Calculated properties

orthorhombic Mg₅BeNiO₈ (Immm, orthorhombic); MACE-MPA-0+D3(BJ) (machine-learned potential) (remark: doubtful: the cell and its end members may not have kept one structure); energy of mixing from Mg6NiO8 and Be6NiO8 in the Fm-3m structure: 41.60 meV/atom